Simulation summary

triclinic ordered Mg₀.₅Cd₀.₅S₀.₂₅Te₀.₇₅ (P1), substitutional As impurity at the Te site (next to 3 Cd and 1 Mg), 1 in 12 by rVV10 (remark: doubtful: it includes the strain energy of another functional's geometry) => energy of substitution 1.40 eV
orthorhombic Rb₂MnSe₂ (Ibam), neutral Rb interstitial, 30-atom cell by PBEsol (remark: not the ground state) => total spin magnetic moment of the cell 29 Bohr magnetons, highest spin moment of any atom 4.168 Bohr magnetons
monoclinic La₃NPSb (P2₁/m) by HSE06 => calculated bandgap 0.15 eV
trigonal Cs₂ThI₆ (P-3m1), substitutional Br impurity at the I site, 1 in 18 by r2SCAN => energy of substitution -0.59 eV
monoclinic HfTe₃ (hafnium tritelluride) (P2₁/m), substitutional Sn impurity at the Hf site, 12.5% Sn by rVV10 (remark: doubtful) => electronic DOS in a window of about ±0.4 eV centered on the Fermi energy 0.438 states/eV per atom
tetragonal Ti₂WAl (P4/mmm), neutral antisite Al on the W sublattice, 32-atom cell, from the pure elements by r2SCAN => E_form -0.72 eV
monoclinic Hf₂Zr₂N₃ (Cm), substitutional O impurity at the N site (site 3 of 6), 1 in 18 by HSE06 (remark: doubtful: this method may have relaxed the cell to another structure than the given one) => electronic DOS in a window of about ±0.4 eV centered on the Fermi energy 0.341 states/eV per atom
monoclinic SrWO₄ (strontium tungstate) (C2/c), substitutional Au impurity at the W site, 1 in 4 by r2SCAN => average of the 4 shortest interatomic distances from the doping site 1.897 angstrom, ΔV_atom/V_atom 1.159 %
(10-11)-oriented hexagonal Ge₅Si surface (P-62m), 8.8 Å film, hydrogen-capped by r2SCAN => E_vac − E_VBM 4.82 eV
trigonal TaSiGe (P3₁12) by PBEsol => polycrystalline transverse sound velocity 3.571 km s⁻¹, Debye temperature from elastic constants 475.8 K
monoclinic ordered Cd₀.₅Hg₀.₅Te (P2₁/c), atomically thin sheet, 1 layer by GAM => reciprocal of the direction-averaged inverse hole effective mass 0.634 m_e
rhombohedral Y₂PtTe (R3m) by PET-OMAD-S (machine-learned potential) => Hill shear modulus 31.49 GPa, Young's modulus (Voigt–Reuss–Hill average) 82.13 GPa, elastic constant C11 97.89 GPa, elastic constant C12 45.78 GPa, elastic constant C13 55.96 GPa, elastic constant C33 125.5 GPa
hexagonal Ba₂Au₂SnAs (P-6m2), substitutional Ge impurity at the As site, 1 in 4 by HSE06 => energy of substitution 1.18 eV
rhombohedral PtNi₃ (R-3m) by PBEsol+DMFT => highest long-lived on-site d-electron moment in the paramagnetic (PM) phase 0.329 Bohr magnetons, largest instantaneous d-shell magnetic moment 1.057 Bohr magnetons, quasiparticle mass renormalization 2.003
tetragonal Pd₁₄ZnAl (P4/mmm), substitutional Ni impurity at the Pd site (site 1 of 5), 1 in 28 by r2SCAN-L (remark: doubtful: it includes the strain energy of another functional's geometry) => energy of substitution 0.49 eV
orthorhombic Co₇Ge (Pmm2), neutral Co vacancy defect (site 2 of 5), 32-atom cell, Ge-rich by PBEsol => E_form 1.39 eV
monoclinic ordered CdTe₀.₂₅S₀.₅Se₀.₂₅ (Cm) by WC (remark: doubtful: it includes the strain energy of another functional's geometry) => E_f -0.52 eV atom⁻¹
Pd2Al (I4/mmm), (110) surface, 14.5 Å film by HSE06 => WF 4.65 eV
(100)-oriented tetragonal V₂CoNi₂Si₄ surface (I4mm), 5.7 Å film by PBEsol => calculated bandgap 0.00 eV
W4Mo3 (C2/m), (110) surface, 4.3 Å film by HSEsol => WF 4.70 eV
(100)-oriented monoclinic Mo₂Sb₃ surface (C2/m), 17.8 Å film by HSE06 => WF 5.02 eV
In2AlP3 (P21), neutral In vacancy (site 1 of 2), 24-atom cell by LDA (remark: doubtful) => total spin magnetic moment of the cell 0.491 Bohr magnetons, highest spin moment of any atom 0.101 Bohr magnetons
(100)-oriented tetragonal ZrMoN surface (P4/nmm), 8.0 Å film by HSE06 => WF 3.12 eV
orthorhombic Sc₆Zn₄CdSi (Cmmm) by PBEsol => calculated bandgap 0.00 eV
(100)-oriented orthorhombic BaCo₂Ga₅ surface (Immm), 4.0 Å film by MACE-MPA-0 (machine-learned potential) => surface energy γ 0.89 J m⁻²
trigonal CoAu₃Al₆ (P3m1) by r2SCAN => volume 16.3 A^3/atom
rhombohedral BaPtAl₂ (R3m) by r2SCAN+rVV10 => electronic DOS in a window of about ±0.2 eV centered on the Fermi energy 0.699 states/eV per atom, average band velocity magnitude at EF 3.543 10⁵ m/s
orthorhombic Ba₂Pd₃AgIn₄ (C222), substitutional Cd impurity at the In site (site 2 of 3), 1 in 12 by BEEF-vdW => electronic DOS in a window of about ±0.4 eV centered on the Fermi energy 0.592 states/eV per atom
monoclinic Mn₂CoPd₈ (C2/m) by PBEsol (remark: doubtful) => magnetic moment per atom 1.05 Bohr magnetons per atom
rhombohedral MgCd₆Se₃Te₄ (R3m) by HSE12s => calculated largest energy gap near the Fermi level 1.214 eV, calculated HOMO-LUMO gap 1.214 eV
trigonal ordered Hf₀.₄Zr₀.₂Ti₀.₄S₂ (P-3m1), neutral S vacancy defect (site 3 of 5), 45-atom cell by r2SCAN+D3(BJ) => mean outward relaxation of the nearest neighbours around the defect 0.275 angstrom, maximum host-atom displacement Δr_max 0.299 angstrom
L12 TiPd₃, substitutional Ru impurity at the Ti site, 1 in 8 by PET-OMat-S (machine-learned potential) => energy of substitution 3.46 eV